Simulation summary

formula & symmetry & functional & volume per atom [Å3/atom] \\
\hline
Ca$_4$OCl$_6$ & P6$_3$mc & r2SCAN+rVV10 & 21.7 \\
Mn3Ni5As4 & Pm & r2SCAN & 13.3 \\
FeNbP & Pnma & r2SCAN & 12.6 \\
NH4FeCl3 & Cm & r2SCAN+rVV10 & 13.6 \\